Computed values

[r2SCAN+rVV10 on r2SCAN geometries] Cl/Cu(100) at a coverage of 7.9 atoms/nm², recoil ejection of Cl from the surface, momentum imparted along the outward normal to the topmost atom, Cl, held to the surface by 4 Cl-Cu bonds, 1.01 nm² surface cell at 0 K (remark: the same calculation in r2SCAN missed its lab check on differences between elements' cohesive energies): unrelaxed removal energy of neutral Cl (all atoms fixed) = 3.47 eV